Computed values

[DFT-r2SCAN] CaPd2Si2 [I4/mmm], (103) surface: γ_surf = 1.09 J m-2
[DFT-PBE] B2 PdCu [Pm-3m], (210) surface: γ_surf = 1.61 J m-2
[DFT-PBE] ZrNi2As(100) surface [No. 225], alternative termination, non-spin-polarized (remark: perhaps lowered by a distortion): γ_surf = 1.34 J m-2
[DFT-PBE] Pt2Zn(101) surface [No. 139]: γ_surf = 1.52 J m-2
[r2SCAN+rVV10] CrB-type VB(111) surface [No. 63]: γ_surf = 3.83 J m-2
[DFT-r2SCAN] ZrIr5Al2 [P4/mmm], (112) surface: γ_surf = 2.46 J m-2
[DFT-PBE] BaIr2(111) surface [No. 227]: γ_surf = 0.61 J m-2
[DFT-r2SCAN] BaNiSi(101) surface [No. 62], spin polarization neglected: γ_surf = 0.68 J m-2
[DFT-PBE] CaAu(110) surface [No. 221]: γ_surf = 0.61 J m-2
[r2SCAN+rVV10] LaPt4In(100) surface [No. 216] (remark: perhaps lowered by a distortion): γ_surf = 1.52 J m-2
[DFT-PBE] 1T-LiTiS2(01-11) surface [No. 164]: γ_surf = 0.48 J m-2
[r2SCAN+rVV10] WSiO5(10-1) surface [No. 9] (remark: may be polar): γ_surf = 1.72 J m-2
[r2SCAN+rVV10] Ca2InN(001) surface [No. 63]: γ_surf = 0.82 J m-2
[DFT-PBE] Ir2GaB2(001) surface [No. 139]: γ_surf = 1.45 J m-2
[DFT-r2SCAN] SrAgSF(112) surface [No. 129]: γ_surf = 0.66 J m-2
[DFT-r2SCAN] parkerite-type Pd3Bi2Se2(001) surface: γ_surf = 0.29 J m-2
[DFT-r2SCAN] AcNiGe2 [Cmcm], (111) surface, no spin: γ_surf = 1.10 J m-2
[r2SCAN+rVV10] Pd3ThSe4(221) surface [No. 223] (remark: perhaps lowered by a distortion): γ_surf = 0.87 J m-2
[optB86b-vdW] BiSbBr6(01-15) surface [No. 146]: γ_surf = 0.24 J m-2
[DFT-r2SCAN] CsIr2Ge2(001) surface [No. 139], same facet, different termination: γ_surf = 0.54 J m-2
[DFT-r2SCAN] Zr2Ir6Pt7Al5(115) surface [No. 123]: γ_surf = 2.12 J m-2
[r2SCAN+rVV10] ZnSnCl6(20-21) surface [No. 149] (remark: perhaps lowered by a distortion): γ_surf = 0.27 J m-2
[DFT-r2SCAN] TiP2(210) surface [No. 62]: γ_surf = 1.10 J m-2
[DFT-r2SCAN] Chevrel-phase TlMo6S8(11-23) surface: γ_surf = 0.44 J m-2